Within DFT-r2SCAN, the Si_Mo defect in an MIM stack of amorphous SiO2 between Mo(110) electrodes with an excess of 1.8 O/nm² (in the electrode's outer plane at interface 1, at a site bonded to 6 Mo + 2 O, 8.9×10¹³ per cm²) (remark: one site in one model; includes another atom's leaving its site) is found to have a shortest bond length of the Si atom, to Mo of 2.59 Å and a Bader partial charge of Si of -0.53 e.